When Sb replacing Si (Sb_Si) (site 2 of 3) in a sheet of Si3H (substituted fraction x = 1/24) is calculated with PBEsol, the substitution energy is 1.08 eV. When La replacing Ba (La_Ba) in BaSrTiSnO6 [F-43m] (substituted fraction x = 1/4) is calculated with LDA (remark: doubtful), the substitution energy is -0.18 eV. When Be replacing B (Be_B) (3-fold site) in B3N2As [Cm] (substituted fraction x = 1/18) is calculated with PBEsol (remark: doubtful: it includes the strain energy of another functional's geometry), the substitution energy is 0.58 eV. We ran optB88-vdW on Pb replacing Ga (Pb_Ga) (2-fold site) in intermetallic PdGa5 [I4/mcm] (substituted fraction x = 1/20) (remark: doubtful: it includes the strain energy of another functional's geometry) and found that its substitution energy is 1.29 eV. When Al replacing Ge (Al_Ge) in Ca4GeN4 [P21/c] (substituted fraction x = 1/4) is calculated with r²SCAN (remark: doubtful: it includes the strain energy of another functional's geometry), the substitution energy is -0.27 eV. We ran TPSS on Al replacing Si (Al_Si) in A15 Cr3Si (substituted fraction x = 1/8) (remark: doubtful: it includes the strain energy of another functional's geometry) and found that its substitution energy is 1.27 eV. When In substituting for Si (site 3 of 3) in Ge5Si3 [P1] (1 in 12) is calculated with optB86b-vdW (remark: doubtful: it includes the strain energy of another functional's geometry), the substitution energy is 0.87 eV. We ran PBEsol on Cd replacing In (Cd_In) in L12 Ag3In (substituted fraction x = 1/8) and found that its substitution energy is -0.07 eV.